DFT results

The Cl-H complex (off-center substitutional Cl at the Ru site, interstitial H) in hexagonal Ru (space group P6₃/mmc) (96-site supercell, 4.85 Å apart, sharing no host neighbours, Cl beside 3 Ru, H beside 6 Ru) was studied in DFT (r2SCAN) (remark: not checked against measurements; may include binding to the vacancy beside Cl), where its binding energy (positive for attraction) equals -0.028 eV.
Within RPBE-D3(0) on r²SCAN+rVV10 geometries, one Si atom on free-standing graphene with a six-atom hole (one ring) (remark: barely checked against measurements) is found to have an adsorption energy E_ads at the most favourable site (referenced to the free atom, positive means bound) of 6.93 eV and a ΔE_trap at the deepest site (relative to a pristine-sheet adatom, negative if trapped) of -6.50 eV.
Within HSE06+rVV10 on r²SCAN+rVV10 geometries, single Re atom on freestanding pristine monolayer 1T-SnS₂ (remark: the same calculation in r2SCAN+rVV10 missed its lab check; a lower state that displaces an atom of the sheet isn't counted) is found to have an E_ads at the most favorable site, referenced to the isolated atom, positive for binding of 4.65 eV.
Within r²SCAN+rVV10, single Sr atom on freestanding 1T-PtSe₂ monolayer with two Se vacancies at nearest sites on opposite faces (remark: this method missed its lab check) is found to have an E_ads at the most favorable site, referenced to the isolated atom, positive for binding of 5.09 eV, an ETS − E_free atom for penetration through the sheet of -3.47 eV, an energy relative to bulk Sr at its deepest site of -3.11 eV, an ETS for penetration vs. bulk Sr of -1.50 eV, an energy of the most strongly bound site measured from the adatom state on the pristine sheet of -2.31 eV and a saddle-point energy for permeation through the sheet, relative to an adatom on the pristine sheet of -0.69 eV.
one F atom interacting with a free-standing 1H-MoS₂ monolayer containing one V_S on its top face was studied in RPBE-D3(0) on r²SCAN+rVV10 geometries (remark: barely checked against measurements), where its adsorption energy E_ads at the most favourable site (referenced to the free atom, positive means bound) equals 3.97 eV, its energy relative to ½ F₂, at its deepest site equals -2.99 eV and its ΔE_trap at the deepest site (relative to a pristine-sheet adatom, negative if trapped) equals -2.53 eV.
one H atom on free-standing monolayer h-BN with a six-atom hole (one ring) whose 6 rim atoms each carry one H was studied in RPBE-D3(0) on r²SCAN+rVV10 geometries (remark: barely checked against measurements), where its adsorption energy E_ads at the most favourable site (referenced to the free atom, positive means bound) equals 0.54 eV, its energy relative to ½ H₂, at its deepest site equals 1.74 eV and its ΔE_trap at the deepest site (relative to a pristine-sheet adatom, negative if trapped) equals -0.49 eV.
one Hf atom on free-standing monolayer 1H-WSe2 with a vacancy of one W and three of its Se neighbours (cut from the upper face) was studied in rev-vdW-DF2 on r²SCAN+rVV10 geometries (remark: the same calculation in r2SCAN+rVV10 missed its lab check), where its E_ads at the most favorable site, referenced to the isolated atom, positive for binding equals 8.20 eV and its energy of the most strongly bound site measured from the adatom state on the pristine sheet equals -6.56 eV.
Within r²SCAN+rVV10, Ca/1H-WSe₂ monolayer with one upper-face Se monovacancy (one Ca atom, no substrate) (remark: this method missed its lab check) is found to have an E_ads at the most favorable site, referenced to the isolated atom, positive for binding of 3.50 eV, an ETS − E_free atom for penetration through the sheet of 2.69 eV, an energy relative to bulk Ca at its deepest site of -1.26 eV, an ETS for penetration vs. bulk Ca of 4.93 eV, an energy of the most strongly bound site measured from the adatom state on the pristine sheet of -2.53 eV and a saddle-point energy for permeation through the sheet, relative to an adatom on the pristine sheet of 3.66 eV.
The substitutional Co-Cl pair (both on Cu sites) in cubic Cu (space group Fm3̄m) (108-site supercell, 4.39 Å apart, on lattice sites 4.37 Å apart, sharing 2 host neighbours) was studied in PBEsol on rescaled r²SCAN geometries (remark: the same calculation in r2SCAN missed its lab check on indium's pairs in Cu and Ag), where its binding energy (positive for attraction) equals 0.048 eV.
Within RPBE on r²SCAN+rVV10 geometries, lone scandium adatom on suspended monolayer graphene with a subnanometre one-ring pore (six C atoms removed) whose 6 edge atoms are each capped by one fluorine atom (remark: the same calculation in r2SCAN+rVV10 missed its lab check; a lower state that displaces an atom of the sheet isn't counted) is found to have an E_ads at the most favorable site, referenced to the isolated atom, positive for binding of 1.57 eV and an energy of the most strongly bound site measured from the adatom state on the pristine sheet of -0.71 eV.
Interstitial B paired with Cu substituting for Al in cubic Al (space group Fm3̄m) (108-site supercell, 3.59 Å apart, sharing 3 host neighbours, B beside 6 Al) was studied in PBEsol on rescaled r²SCAN geometries (remark: not checked against measurements; may not be converged with the k-mesh), where its binding energy (positive for attraction) equals 0.046 eV.
one nitrogen atom on free-standing monolayer hexagonal BN with a 21.8° tilt boundary made of pentagons and heptagons, with B–B bonds (the relaxed defect's two sides differ, and one is called the upper) was studied in rev-vdW-DF2 on r²SCAN+rVV10 geometries (remark: barely checked against measurements), where its adsorption energy E_ads at the most favourable site (referenced to the free atom, positive means bound) equals 4.66 eV, its energy relative to ½ N₂, at its deepest site equals 0.45 eV and its ΔE_trap at the deepest site (relative to a pristine-sheet adatom, negative if trapped) equals -4.15 eV.
one Ga atom on free-standing graphene with a six-atom hole (one ring) whose 6 rim atoms each carry one F was studied in RPBE on r²SCAN+rVV10 geometries (remark: the same calculation in r2SCAN+rVV10 missed its lab check; a lower state that displaces an atom of the sheet isn't counted), where its E_ads at the most favorable site, referenced to the isolated atom, positive for binding equals 0.36 eV and its energy of the most strongly bound site measured from the adatom state on the pristine sheet equals 0.13 eV.
Within PBEsol on rescaled r²SCAN geometries, interstitial C paired with Ru substituting for Cu in tetragonal Al₂Cu (space group I4/mcm) (θ phase structure, 96-site supercell, 2.39 Å apart, sharing 2 host neighbours, C beside 4 Al) (remark: not checked against measurements) is found to have a binding energy (positive for attraction) of 0.228 eV.
one Pb atom on free-standing monolayer h-BN with a four-atom hole (one N and its three neighbours) whose 6 rim atoms are replaced by O was studied in r²SCAN+rVV10 (remark: this method missed its lab check), where its E_ads at the most favorable site, referenced to the isolated atom, positive for binding equals 0.58 eV, its ETS − E_free atom for penetration through the sheet equals 0.60 eV, its energy relative to bulk Pb at its deepest site equals 2.52 eV, its ETS for penetration vs. bulk Pb equals 3.70 eV, its energy of the most strongly bound site measured from the adatom state on the pristine sheet equals -0.05 eV and its saddle-point energy for permeation through the sheet, relative to an adatom on the pristine sheet equals 1.13 eV.
The Cu-N pair (Cu on Ir's site and interstitial N) in Ir (space group Fm-3m) (108-site supercell) was studied in DFT (r2SCAN) (remark: not checked against measurements), where its binding energy Eb in the most energetically favorable arrangement identified (positive values indicate attraction) equals 0.257 eV.
Within RPBE on r²SCAN+rVV10 geometries, single Cd atom on free-standing ML h-BN with an N-rich 5-7 tilt grain boundary (N-N bonds, misorientation 21.8°) (remark: the same calculation in r2SCAN+rVV10 missed its lab check) is found to have an E_ads at the most favorable site, referenced to the isolated atom, positive for binding of -0.13 eV, an ETS − E_free atom for penetration through the sheet of 5.45 eV, an energy of the most strongly bound site measured from the adatom state on the pristine sheet of 0.01 eV and a saddle-point energy for permeation through the sheet, relative to an adatom on the pristine sheet of 5.33 eV.
Within RPBE on r²SCAN+rVV10 geometries, single Re atom on freestanding GaS monolayer with one S vacancy in the top S layer (remark: the same calculation in r2SCAN+rVV10 missed its lab check) is found to have an E_ads at the most favorable site, referenced to the isolated atom, positive for binding of 5.38 eV and an energy of the most strongly bound site measured from the adatom state on the pristine sheet of -5.63 eV.
one Pt atom on free-standing pristine monolayer 1H-MoS2, at 6% biaxial tension was studied in rev-vdW-DF2 on r²SCAN+rVV10 geometries (remark: the same calculation in r2SCAN+rVV10 missed its lab check), where its E_ads at the most favorable site, referenced to the isolated atom, positive for binding equals 3.49 eV and its ETS − E_free atom for penetration through the sheet equals -2.18 eV.
Within r²SCAN+rVV10, one Zr atom on free-standing pristine monolayer 1T-PtS2 (remark: this method missed its lab check; at its deepest site the atom has taken the place of one Pt, which it pushed off) is found to have an E_ads at the most favorable site, referenced to the isolated atom, positive for binding of 7.69 eV and an energy relative to bulk Zr at its deepest site of -1.73 eV.
Within HSE06+rVV10 on r²SCAN+rVV10 geometries, one Nb atom on free-standing monolayer 1H-MoSe2 with O in place of one Se of the upper face (remark: the same calculation in r2SCAN+rVV10 missed its lab check; at its deepest site the atom has taken the place of one Mo, which it pushed off; a lower state that displaces an atom of the sheet isn't counted) is found to have an E_ads at the most favorable site, referenced to the isolated atom, positive for binding of 4.06 eV and an energy of the most strongly bound site measured from the adatom state on the pristine sheet of -1.79 eV.
The C–C complex, with each C sitting off-centre in its own Ni vacancy, in orthorhombic NiSi (space group Pnma) (MnP type structure, 96-site supercell, 5.11 Å apart, on lattice sites 4.08 Å apart, sharing no host neighbours, each C beside 4 Si and 1 Ni) was studied in RPBE on rescaled r²SCAN geometries (remark: not checked against measurements; may include binding to the vacancy beside C; the interaction reaches far, so further shells and periodic images may matter), where its binding energy (positive for attraction) equals 0.153 eV.
Within RPBE on rescaled r²SCAN geometries, the Cu_Mo–Cu_Mo defect pair in cubic Mo (space group Im3̄m) (108-site supercell, 4.44 Å apart, on lattice sites 4.46 Å apart, sharing 2 host neighbours) (remark: the same calculation in r2SCAN missed its lab check on indium's pairs in Cu and Ag) is found to have a binding energy (positive for attraction) of 0.004 eV.
single Sc atom on freestanding 1T-PtS₂ monolayer with two S vacancies at nearest sites on opposite faces was studied in RPBE on r²SCAN+rVV10 geometries (remark: the same calculation in r2SCAN+rVV10 missed its lab check; the empty opening is metastable; a lower state that displaces an atom of the sheet isn't counted), where its E_ads at the most favorable site, referenced to the isolated atom, positive for binding equals 5.96 eV and its energy of the most strongly bound site measured from the adatom state on the pristine sheet equals -2.32 eV.